formula	symmetry	method	remark	formation energy referenced to the Pm-3m phases of Mn3IrN and Mn3AgN [meV/atom]
Mn9AgIr2N3	#164	r2SCAN	doubtful: it includes the strain energy of another functional's geometry	-10.29